Simulation summary

When a C atom (in C8H20MoN3; bonded to N and 3 C; one of 2 alike) of the adsorbed product of the step O-Mo(NtBu)2(NMe2)* + NH3 → O-Mo(NtBu)2(NH2)* + HNMe2 (earlier: Mo(NtBu)2(NMe2)2 binds at O-H and loses NMe2 as HNMe2) on hydroxylated α-cristobalite SiO2(101) (single silanols, 4.9 OH/nm²) (coverage 0.61 per nm²) is calculated with PBEsol ΔSCF on r2SCAN+rVV10 geometries (remark: its lab check passed, but had no case like this; the product may have lower forms), the core-level C 1s binding energy (from the vacuum level of the adsorbate-free surface, calibrated to one measured line) is 291.55 eV. We ran PBE0-D3(BJ) on gaseous [Mo(OEt)5]2 (remark: a ground state's spin is unsure) and found that its dipole moment is 0.05 D, its HOMO energy is -5.51 eV, its computed HOMO-LUMO gap is 3.44 eV, its zero-point energy is 1857.5 kJ/mol, its standard entropy at 298 K is 1092 J/(mol K) and its harmonic wavenumber of the strongest infrared band is 1148 cm-1. We ran HSE06-D3(BJ)//r2SCAN+rVV10 on the etch step (*Si)2(*SiH)SiH + H2O(g) + NH3(g) → (*Si)2(*SiH)Si(OH) + H2(g) + NH3(g) (H2O replacing H, with NH3 as the proton's relay) on dimer-reconstructed Si(100)-(2×1) surface with each dimer atom capped by one H (1.18 nm² cell) (remark: r2SCAN+rVV10 missed its lab check on barriers; the saddle may be that of another motion) and found that its activation barrier (from the adsorbed state) is 0.75 eV, its transition-state energy (relative to the separated reactants) is 0.09 eV, its reverse barrier (from the adsorbed products) is 0.97 eV and its overall barrier (largest rise from any state to a later one, desorption included) is 0.75 eV. We ran HSE06-D3(BJ)//r2SCAN+rVV10 with a ωB97M-V cluster correction on the reaction CH3* + H* → CH4(g) (recombinative desorption) at neighbouring atoms of two dimers in one row (Si-CH3 and Ge-H) on Si(001)-(2×1):H surface, apart from the reacting sites (2.36 nm² cell) (remark: r2SCAN+rVV10 missed its lab check on barriers; a state with two lone dangling bonds may have a lower, spin-polarized form) and found that its activation barrier is 3.09 eV. We ran rev-vdW-DF2 on CH3CH2C adsorbed on the N termination of epsilon-TaN(10-11) (remark: this method missed its lab check) and found that its formation energy (against CH4(g) and H2(g)) is 1.30 eV. We ran r2SCAN+rVV10 on tetragonal (P42/nmc) ZrO2 with Y on 12.5% of the cation sites and Ta on 12.5% of the cation sites (stress-free, one quasi-random Zr24Y4Ta4O64 cell) (remark: not checked against measurements) and found that its shortest edge of the pseudocubic cell is 5.107 Å, its middle edge of the pseudocubic cell is 5.123 Å and its longest edge of the pseudocubic cell is 5.193 Å. We ran HSE06 ΔSCF on r2SCAN+rVV10 geometries on an Al atom (bonded to O and 2 C, and to O of the surface) of intact adsorbed AlMe2(OiPr) on hydroxylated α-Al2O3(0001) termination with 15.3 μ-OH/nm² (coverage 0.73 per nm²) (remark: its lab check passed, but had no case like this; its calibration, in a metal, may not carry over) and found that its core-level Al 2p3/2 binding energy (from the vacuum level of the adsorbate-free surface, calibrated to one measured line) is 77.14 eV. We ran LAK ΔSCF on r2SCAN geometries on the nearest metal to an H on metal at an O vacancy holding two H (charge 0) in a-InGaZnO (In:Ga:Zn = 1:3:2) (remark: not checked against measurements; a learned potential made the glass; some sites aren't minima in HSE06; some sites include a lasting rearrangement of the glass) and found that its core-level Ga 2p binding-energy shift (relative to its element's mean in the defect-free film, mean over 8 sites where that is Ga) is 0.08 eV, its core-level Ga 2p binding-energy shift (relative to its element's mean in the defect-free film, lowest of 8 sites where that is Ga) is -0.36 eV, its core-level Ga 2p binding-energy shift (relative to its element's mean in the defect-free film, highest of 8 sites where that is Ga) is 0.57 eV and its scatter (1σ) of the core-level Ga 2p binding-energy shift (over 8 sites where that is Ga) is 0.34 eV. We ran r2SCAN on a freestanding 1.14-nm-thick (110)-oriented thin film of Cu in Fm-3m (9 atomic layers) (remark: this method missed its lab check on elements' work functions) and found that its work function is 4.29 eV. We ran r2SCAN on r2SCAN+rVV10 geometries on an O atom (in CO; bonded to C) of reacted CoCp(CO)2 (split into C6H5CoO (on W) and CO (on W)) on adsorbate-free W (110) facet (coverage 0.88 per nm²) (remark: other products may be lower) and found that its Bader charge of O (ground state) is -1.17 e, its Bader charge of O (with the core hole, counting its charge) is -0.76 e and its adsorbate's gain of Bader electrons with the core hole (which overstates the charge transfer) is 1.02. We ran ωB97M-V//ωB97X-D3(BJ) on the gas-phase unimolecular decomposition of the YCl3(AsH3) cation to the YCl3 cation and neutral AsH3 (remark: not checked against measurements) and found that its dissociation energy at 0 K is 1.67 eV. When the gas-phase reaction P(NMe2)3 + HF → PF(NMe2)2 + HNMe2 is calculated with transition-state theory on PBE0-D3(BJ) (remark: not checked against measurements; the barrier from the reactants' complex may be much higher), the log10 of the rate per molecule in s⁻¹ under 100 Pa of the co-reactant (200 °C) is -4.6, the log10 of the rate per molecule in s⁻¹ under 100 Pa of the co-reactant (300 °C) is -3.4 and the log10 of the rate per molecule in s⁻¹ under 100 Pa of the co-reactant (400 °C) is -2.5. When gaseous VO(OH)⁻ (quartet, anion of: hydroxooxovanadium) is calculated with r2SCAN-D4//ωB97X-D3(BJ) (remark: the doublet is spin-contaminated, so the true gap may differ much), the electronic energy of the doublet relative to the quartet is 0.40 eV. We ran r2SCAN+rVV10 on a vacancy of Ti in free-standing monolayer TiS3 (remark: the same atoms are lower as another defect; not checked against measurements) and found that its formation energy when neutral (from hcp Ti) is 6.62 eV, its formation energy when neutral (Ti-rich) is 6.62 eV and its formation energy when neutral (S-rich) is 2.15 eV. We ran HSE06 on r2SCAN geometries on an O atom (bonded to 2 In and 1 Ga; 2.68 Å from the defect) at an O vacancy holding one H (charge +1; as H on metal; the missing O was bonded to 3 In and 1 Ga; nearest metals Ga at 1.8 Å, In at 2.2 Å, In at 2.3 Å, In at 2.3 Å and In at 3.4 Å) in amorphous In-Ga-Zn oxide (In:Ga:Zn = 5:1:3) (remark: such values missed their lab check; a learned potential made the glass) and found that its quadrupole coupling C_Q of ¹⁷O is -4.07 MHz. We ran PBE0-D3(BJ) on gaseous CoCl2 and found that its dipole moment is 0.00 D, its HOMO energy is -8.91 eV, its computed HOMO-LUMO gap is 5.10 eV, its zero-point energy is 6.2 kJ/mol, its standard entropy at 298 K is 286 J/(mol K) and its harmonic wavenumber of the strongest infrared band is 517 cm-1. We ran PBEsol on the polar Pca2₁ phase of ZrO2 with 6.25 cat.% Y and 6.25 cat.% Nb ((001) film at -2% biaxial strain, one quasi-random Zr28Y2Nb2O64 cell, single domain, axis 1 the long one and 3 along the polarization as counted from fluorite) (remark: not checked against measurements) and found that its piezoelectric constant e33 is -0.92 C/m², its piezoelectric constant e31 is -0.85 C/m², its piezoelectric constant e32 is -1.86 C/m², its piezoelectric constant e15 is -0.04 C/m² and its piezoelectric constant e24 is 0.96 C/m². We ran ωB97M-V//ωB97X-D3(BJ) on the gas-phase dissociation AlCl2(dmp)⁻ → AlCl(dmp)⁻ + Cl (dmp: 3-dimethylaminopropyl) (remark: not checked against measurements; the ion is at best metastable; a dipole-bound anion wouldn't show in this basis) and found that its dissociation energy at 0 K is 4.01 eV. We ran detailed balance with unit sticking on rev-vdW-DF2 on H2 on Si/Ti-terminated Ti5Si3(0001) (remark: this method missed its lab check on binding energies; the program warned about an electronic state) and found that its log10 of the desorption rate constant in s⁻¹ (200 °C) is 10.9, its log10 of the desorption rate constant in s⁻¹ (300 °C) is 11.4 and its log10 of the desorption rate constant in s⁻¹ (400 °C) is 11.8. When a free-standing 1.04 nm thick (100) film of RuAl in Pm-3m (7 atomic layers, both faces Al-terminated, with 5.6 O atoms/nm² adsorbed in an ordered layer on the top face, 300 K, current along [011]) is calculated with PBEsol on rescaled r2SCAN geometries (remark: not checked against measurements), the ballistic conductance per width (Fermi level shifted by -0.2 eV) is 11.8 G₀/nm, the ballistic conductance per width (Fermi level shifted by -0.1 eV) is 10.7 G₀/nm, the ballistic conductance per width (Fermi level shifted by +0.1 eV) is 8.77 G₀/nm and the ballistic conductance per width (Fermi level shifted by +0.2 eV) is 7.85 G₀/nm. When the fcc Cu(111) / L12 Al3Lu(111) junction (listed from the bottom up, matched at 16:3 surface cells, strained by up to 0.4%, each crystal's close-packed rows turned from the last one's by 30°) is calculated with r2SCAN (remark: an idealized interface), the interlayer spacing (between the lower Cu and the upper Al3Lu) is 2.19 Å, the shortest Cu-Al distance (between the lower Cu and the upper Al3Lu) is 2.38 Å and the shortest Cu-Lu distance (between the lower Cu and the upper Al3Lu) is 2.76 Å. We ran r2SCAN+rVV10 on SiMe3(OMe) adsorbed on TiN(111), with a full layer of O in the places of the next N (coverage 1.08 per nm², intact) (remark: an idealized termination; a bond of the surface opens) and found that its shortest bond from adsorbate O to surface Ti is 2.01 Å, its largest change in Si-O bond length on adsorption is 0.091 Å, its largest change in C-O bond length on adsorption is 0.043 Å and its largest change in Si-C bond length on adsorption is -0.021 Å. We ran HSE06 on nitrogen substituting for oxygen in amorphous indium gallium zinc oxide (In:Ga:Zn = 2:3:1) (at an O site originally bonded to Ga at 1.98 Å, In at 2.14 Å, In at 2.20 Å, In at 2.28 Å) (remark: a learned potential made the glass; not checked against measurements, and a related check on crystals missed; one site in one model) and found that its transition level above valence band (+1/-1) is 1.64 eV. We ran ωB97M-V//ωB97X-D3(BJ) on gaseous TaF4(OiPr) (name: tetrafluoro(isopropoxo)tantalum) and found that its O 2p share of the orbital emptied by vertical ionization is 45 %, its C 2p share of the orbital emptied by vertical ionization is 36 %, its F 2p share of the orbital emptied by vertical ionization is 7 %, its H 1s share of the orbital emptied by vertical ionization is 5 % and its root-mean-square radius of the orbital emptied by vertical ionization is 1.8 Å. We ran PBEsol on ReGe2 in C2/m (r2SCAN structure, axes b < c < a) and found that its product ρλ of resistivity and mean free path (constant mean free path, from the conductivity's mean over directions) is 33.0 ×10⁻¹⁶ Ω m². When single Cr atom on freestanding 1H-MoS2 monolayer with an S divacancy formed by removing the top and bottom S atoms of one column (at the transition state for passing through) is calculated with r2SCAN+rVV10 (remark: the top is a crossing of two electronic states), the deformation energy of the sheet is 3.01 eV. We ran rev-vdW-DF2 on surface reaction Ru(CH2C(CH)CH2)(C6H6)* = Ru(C6H6)* + CH2C(CH)CH2* at Ru(0001) and found that its Ru-C distance in the transition state (breaking bond) is 2.75 Å, its magnitude of the transition state's imaginary frequency (rigid slab) is 74 cm-1, its net Bader charge on the adsorbate in the transition state is -0.38 e and its zero-point correction to the forward barrier is -0.03 eV. We ran RPBE on r2SCAN+rVV10 geometries on one Re atom on free-standing graphene with a divacancy whose 4 rim atoms are each terminated by one H (remark: the same calculation in r2SCAN+rVV10 missed its lab check; a second code binds it more weakly; the highest hop lies on one face, not in the crossing) and found that its energy relative to the free atom (at the transition state for passing through) is 0.44 eV. We ran harmonic transition-state theory on r2SCAN+rVV10//rev-vdW-DF2 on Al(CH3)2Cl* + TaF5* -> Al(CH3)2ClF* + TaF4* on Al-terminated Al3Ta (110) (remark: the same calculation in rev-vdW-DF2 missed its lab check on barriers; further bonds break past the saddle) and found that its log10 of the forward rate constant in s⁻¹ (200 °C, per site at unit coverages) is 9.5, its log10 of the forward rate constant in s⁻¹ (300 °C, per site at unit coverages) is 10.0, its log10 of the forward rate constant in s⁻¹ (400 °C, per site at unit coverages) is 10.4 and its log10 of the backward rate constant in s⁻¹ (300 °C, per site at unit coverages) is 6.7. When the step along [010] on the Al-ended (100) surface of NiAl in Pm-3m (unreconstructed, one layer high) is calculated with LDA on rescaled PBEsol geometries (remark: not checked against measurements; not converged with the slab's thickness or the k-mesh; fitted to a few narrow terraces), the step-step repulsion coefficient A (in an energy per length of A/w² for terraces of width w) is 762 meV Å. When the gas-phase reaction SbH2(OtBu) → SbH + tBuOH is calculated with CCSD(T)//PBE0-D3(BJ) (remark: not checked against measurements; the products need a change of spin), the activation enthalpy at 298 K (one step) is 186.4 kJ/mol. We ran r2SCAN+rVV10 on the reaction [CO2]H* + RuO4 → [CO2]ORuO2(OH)* at a full inhibitor layer of HCOOH (bound by HCOOH + NH2* → CHO2* + NH3; 4.3 per nm²) on non-crystalline Si3N4 with 4.3 surface NH2 and 4.3 surface NH per square nanometer (1.16 nm² cell) (remark: not checked against measurements; its edge-sharing tetrahedra may be unusually reactive; one patch of a glass that a learned potential made; the slab has a lower form) and found that its transition-state energy (relative to the separated reactants) is 0.16 eV, its activation barrier (from the adsorbed state) is 0.69 eV and its reaction energy (from the separated reactants to the adsorbed products) is -2.31 eV.